compound; theory; result
Ag grown pseudomorphically on Re(0001); r2SCAN+rVV10; in-plane biaxial strain relative to the film's own bulk fcc (111) (positive = tensile) -4.6 %
Os grown pseudomorphically on Mg(0001); r2SCAN+rVV10; biaxial misfit strain relative to the film's own hcp (0001) plane (tensile positive) 16.3 %
pseudomorphic Re on Pd(100); r2SCAN+rVV10; equi-biaxial in-plane strain referenced to volume-matched fcc (100) (positive = tensile) 0.3 %
Zr grown pseudomorphically on Nb(100); r2SCAN+rVV10; equi-biaxial in-plane strain referenced to volume-matched fcc (100) (positive = tensile) 2.8 %
Ru grown pseudomorphically on Ni(111); r2SCAN+rVV10; biaxial misfit strain relative to the film's own hcp (0001) plane (tensile positive) -9.1 %
pseudomorphic Zn on Zr(0001); r2SCAN+rVV10; "biaxial misfit strain relative to the film's own hcp (0001) plane (tensile positive) 24.6 %; equi-biaxial in-plane strain referenced to volume-matched fcc (111) (positive = tensile) 18.9 %"
pseudomorphic W on Au(110); r2SCAN+rVV10; equi-biaxial in-plane strain referenced to volume-matched fcc (110) (positive = tensile) 2.9 %
pseudomorphic Fe on clean ZrN(100); r2SCAN+rVV10; misfit strain ε_m of the film, referenced to its own bcc (100) (tensile positive) 13.4 %
pseudomorphic Zr on bare TiN(111), ending in Ti; r2SCAN+rVV10; biaxial misfit strain relative to the film's own hcp (0001) plane (tensile positive) -7.6 %
pseudomorphic Co on graphene; r2SCAN+rVV10; biaxial misfit strain relative to the film's own hcp (0001) plane (tensile positive) -0.4 %
Ag grown pseudomorphically on Fe(100); r2SCAN+rVV10; in-plane biaxial strain relative to the film's own bulk fcc (100) (positive = tensile) -1.0 %
pseudomorphic Ag film on the bare Ta-terminated θ-TaN(0001) surface; r2SCAN+rVV10; in-plane biaxial strain relative to the film's own bulk fcc (111) (positive = tensile) 1.6 %
V grown pseudomorphically on Au(100); r2SCAN+rVV10; misfit strain ε_m of the film, referenced to its own bcc (100) (tensile positive) -2.5 %
Ir grown pseudomorphically on Mo(100); r2SCAN+rVV10; "in-plane biaxial strain relative to the film's own bulk fcc (100) (positive = tensile) 15.9 %; lattice mismatch strain of the film against bcc (100) at the same volume per atom (positive if the film is stretched) 3.3 %"
Pd grown pseudomorphically on Al(111); r2SCAN+rVV10; in-plane biaxial strain relative to the film's own bulk fcc (111) (positive = tensile) 2.5 %
V grown pseudomorphically on Rh(110); r2SCAN+rVV10; equi-biaxial in-plane strain referenced to volume-matched fcc (110) (positive = tensile) 1.1 %
Au grown pseudomorphically on Ag(111); r2SCAN+rVV10; in-plane biaxial strain relative to the film's own bulk fcc (111) (positive = tensile) -0.6 %
pseudomorphic Os on clean TiC(100); r2SCAN+rVV10; lattice mismatch strain of the film against bcc (100) at the same volume per atom (positive if the film is stretched) 0.8 %
Ag grown pseudomorphically on Al(110); r2SCAN+rVV10; in-plane biaxial strain relative to the film's own bulk fcc (110) (positive = tensile) -2.1 %
pseudomorphic Au on Mg(0001); r2SCAN+rVV10; in-plane biaxial strain relative to the film's own bulk fcc (111) (positive = tensile) 9.6 %
Hf grown pseudomorphically on Mo(100); r2SCAN+rVV10; equi-biaxial in-plane strain referenced to volume-matched fcc (100) (positive = tensile) -0.2 %
pseudomorphic Co on Au(111); r2SCAN+rVV10; biaxial misfit strain relative to the film's own hcp (0001) plane (tensile positive) 17.7 %
pseudomorphic Ni film on TiN(111), with the next N layer fully replaced by O; r2SCAN+rVV10; in-plane biaxial strain relative to the film's own bulk fcc (111) (positive = tensile) 21.9 %
Mo grown pseudomorphically on Al(100); r2SCAN+rVV10; "misfit strain ε_m of the film, referenced to its own bcc (100) (tensile positive) -10.3 %; equi-biaxial in-plane strain referenced to volume-matched fcc (100) (positive = tensile) 0.7 %"
V grown pseudomorphically on Pt(110); r2SCAN+rVV10; equi-biaxial in-plane strain referenced to volume-matched fcc (110) (positive = tensile) 4.7 %
Pd grown pseudomorphically on Ir(110); r2SCAN+rVV10; in-plane biaxial strain relative to the film's own bulk fcc (110) (positive = tensile) -1.5 %
Ag grown pseudomorphically on Rh(111); r2SCAN+rVV10; in-plane biaxial strain relative to the film's own bulk fcc (111) (positive = tensile) -7.1 %
Ru grown pseudomorphically on Rh(111); r2SCAN+rVV10; biaxial misfit strain relative to the film's own hcp (0001) plane (tensile positive) -0.7 %
pseudomorphic Ir on clean ZrN(100); r2SCAN+rVV10; "in-plane biaxial strain relative to the film's own bulk fcc (100) (positive = tensile) 19.4 %; lattice mismatch strain of the film against bcc (100) at the same volume per atom (positive if the film is stretched) 6.4 %"
Rh grown pseudomorphically on Au(110); r2SCAN+rVV10; in-plane biaxial strain relative to the film's own bulk fcc (110) (positive = tensile) 8.2 %
Ti grown pseudomorphically on Pt(111); r2SCAN+rVV10; biaxial misfit strain relative to the film's own hcp (0001) plane (tensile positive) -5.2 %
pseudomorphic Os/ML-MoS2, where ML denotes a single layer of MoS2; r2SCAN+rVV10; biaxial misfit strain relative to the film's own hcp (0001) plane (tensile positive) 16.2 %